DFT results

formula & space group & theory & remark & cell volume per atom [Å³ per atom] \\
\hline
Ta$_{2}$TiO$_{6}$ & P4$_{2}$/mnm & DFT (PBEsol) & doubtful & 11.3 \\